When an α-In2Se3-type monolayer of In2Se3 in its polar form (the polar form is taken with its fourfold metal below and sixfold above, doped by two symmetric gates, carriers at 300 K, atoms held fixed, steps are vacuum above minus below, each extrapolated to the plane midway between the outermost atoms) is calculated with DFT-LDA (remark: not checked against measurements), the electrostatic potential jump at a sheet hole density of 10×10¹³ cm⁻² is -985.6 mV, the electrostatic potential jump at a sheet hole density of 3×10¹³ cm⁻² is -1181.2 mV, the electrostatic potential jump at a sheet hole density of 1×10¹³ cm⁻² is -1236.1 mV, the electrostatic potential step without doping is -1263.2 mV, the electrostatic potential difference across the stack at an electron concentration of 1×10¹³ cm⁻² is -1231.9 mV and the electrostatic potential difference across the stack at an electron concentration of 3×10¹³ cm⁻² is -1167.9 mV.

We ran DFT (PBEsol) on a CuInP2S6-type monolayer of CuInP2S6 in its polar form (the polar form is taken with its dipole pointing up, doped by two symmetric gates, carriers at 300 K, atoms held fixed, steps are vacuum above minus below, each extrapolated to the plane midway between the outermost atoms) (remark: not checked against measurements) and found that its electrostatic potential jump at a sheet hole density of 10×10¹³ cm⁻² is 466.7 mV, its electrostatic potential jump at a sheet hole density of 3×10¹³ cm⁻² is 451.1 mV, its electrostatic potential jump at a sheet hole density of 1×10¹³ cm⁻² is 433.4 mV, its electrostatic potential step without doping is 416.0 mV, its electrostatic potential difference across the stack at an electron concentration of 1×10¹³ cm⁻² is 407.7 mV and its electrostatic potential difference across the stack at an electron concentration of 3×10¹³ cm⁻² is 391.4 mV.